| Crystal | Symmetry | Case | Functional | Result | measured |
|---|---|---|---|---|---|
| MnRe3Ga4Si4 | I4mm | +3% uniaxial strain along [110] | r²SCAN | cell parameter a 4.520 angstrom; lattice parameter c 15.88 angstrom; mass per unit volume 10.29 g/cm^3; average nearest-neighbor distance 2.531 angstrom; shortest Ga nearest-neighbour distance 2.566 angstrom; longest Ga bond length in the first coordination shell 3.255 angstrom | - |
| ordered In0.25Ga0.5Al0.25Sb | #82 | - | r²SCAN | cell parameter a 6.253 angstrom; lattice parameter c 12.47 angstrom; mass per unit volume 5.233 g/cm^3; average nearest-neighbor distance 2.680 angstrom | - |
| IrIn6 | P4/mmm | -2% biaxial strain in the (001) plane | r²SCAN | cell parameter a 4.497 angstrom; lattice parameter c 8.210 angstrom; mass per unit volume 8.812 g/cm^3; average nearest-neighbor distance 2.872 angstrom; shortest In nearest-neighbour distance 2.748 angstrom; longest In bond length in the first coordination shell 3.381 angstrom | - |
| Ta5Ru | Cmmm | - | r²SCAN | cell parameter a 4.641 angstrom; cell parameter along the b axis 13.74 angstrom; lattice parameter c 3.220 angstrom; mass per unit volume 16.26 g/cm^3; average nearest-neighbor distance 2.775 angstrom | - |
| ordered Zr0.5Ti0.5NiGe2 | #99 | at a pressure of 10 GPa | r²SCAN | cell parameter a 3.670 angstrom; lattice parameter c 8.517 angstrom; mass per unit volume 7.919 g/cm^3; average nearest-neighbor distance 2.494 angstrom; shortest Ti nearest-neighbour distance 2.669 angstrom; longest Ti bond length in the first coordination shell 2.773 angstrom | - |
| ordered Si0.5Sn0.25Ge0.25 | #9 | [001] axis strained uniaxially by +2% | HSE06 | cell parameter a 8.188 angstrom; cell parameter along the b axis 8.133 angstrom; lattice parameter c 7.167 angstrom; mass per unit volume 4.243 g/cm^3; average nearest-neighbor distance 2.440 angstrom; shortest Ge nearest-neighbour distance 2.416 angstrom | - |
| 3R-MoSe2 | - | [11-20] axis strained uniaxially by -1% | HSE06+D3 | cell parameter a 3.263 angstrom; lattice parameter c 19.66 angstrom; mass per unit volume 7.021 g/cm^3; average nearest-neighbor distance 2.500 angstrom; shortest Se nearest-neighbour distance 2.500 angstrom; longest Se bond length in the first coordination shell 2.509 angstrom | unstrained MoSe2 (2H, P63/mmc): density 6.9 g/cm³; unstrained MoSe2 (3R, R3m): a = 3.292, c = 19.392 Å |
| CaLa2InO | #123 | - | r²SCAN | cell parameter a 5.084 angstrom; lattice parameter c 4.900 angstrom; mass per unit volume 5.881 g/cm^3; average nearest-neighbor distance 2.703 angstrom; mean separation ⟨d⟩ between oxygen and its 6 closest neighbors 2.512 angstrom | - |
| RuPt3 | #123 | - | GGA-PBEsol | cell parameter a 2.738 angstrom; lattice parameter c 7.779 angstrom; mass per unit volume 19.54 g/cm^3; average nearest-neighbor distance 2.695 angstrom | - |
| Ga7Sb5As2 | R3m | at 4 GPa | r²SCAN | cell parameter a 4.164 angstrom; lattice parameter c 71.29 angstrom; mass per unit volume 5.801 g/cm^3; average nearest-neighbor distance 2.523 angstrom; shortest As nearest-neighbour distance 2.412 angstrom; longest As bond length in the first coordination shell 2.504 angstrom | - |
| ScAlN2 | P2/m | - | r²SCAN | cell parameter a 5.261 angstrom; cell parameter along the b axis 3.033 angstrom; lattice parameter c 7.435 angstrom; mass per unit volume 4.198 g/cm^3; average nearest-neighbor distance 2.098 angstrom; β (conventional cell) 90.42 deg | - |
| MgZn2O3 | I-4m2 | - | r²SCAN | cell parameter a 3.236 angstrom; lattice parameter c 13.56 angstrom; mass per unit volume 4.748 g/cm^3; average nearest-neighbor distance 1.970 angstrom; shortest Mg nearest-neighbour distance 1.962 angstrom; longest Mg bond length in the first coordination shell 1.962 angstrom | - |